We ran an optimally tuned hybrid (PBE-based) on MgZn4O5 (Cmc21, #36) and found that its tuned short-range exact-exchange admixture is 31.7 % and its Wannier function spread (tuning orbital) is 0.89 Å². We ran an optimally tuned hybrid (PBE-based) on zircon-type LuVO4 (I41/amd, #141) and found that its tuned short-range exact-exchange admixture is 23.1 % and its Wannier function spread (tuning orbital) is 1.10 Å². When In4AsP3 (Amm2) is calculated with an optimally tuned hybrid (PBE-based), the tuned short-range exact-exchange admixture is 22.3 % and the Wannier function spread (tuning orbital) is 3.56 Å². When tetragonal BaCu2S2 is calculated with an optimally tuned hybrid (PBE-based), the tuned short-range exact-exchange admixture is 25.9 % and the Wannier function spread (tuning orbital) is 0.68 Å². When Cu3PSe3S (Cm, #8) is calculated with an optimally tuned hybrid (PBE-based), the tuned short-range exact-exchange admixture is 25.2 % and the Wannier function spread (tuning orbital) is 3.14 Å². When RbMoSbO6 (Ima2, #46) is calculated with an optimally tuned hybrid (PBE-based), the tuned short-range exact-exchange admixture is 25.1 % and the Wannier function spread (tuning orbital) is 0.94 Å². We ran an optimally tuned hybrid (PBE-based) on Zn2PN3 (Cmc21, #36) and found that its tuned short-range exact-exchange admixture is 25.0 % and its Wannier function spread (tuning orbital) is 1.35 Å². We ran an optimally tuned hybrid (PBE-based) on ScGaO3 (C2/m, #12) and found that its tuned short-range exact-exchange admixture is 28.2 % and its Wannier function spread (tuning orbital) is 0.95 Å². We ran an optimally tuned hybrid (PBE-based) on Ag2CdSiTe4 (I-4, #82) and found that its tuned short-range exact-exchange admixture is 32.1 % and its Wannier function spread (tuning orbital) is 3.33 Å². When Ba2Sc2O5 (Pbam, #55) is calculated with an optimally tuned hybrid (PBE-based), the tuned short-range exact-exchange admixture is 24.8 % and the Wannier function spread (tuning orbital) is 1.54 Å².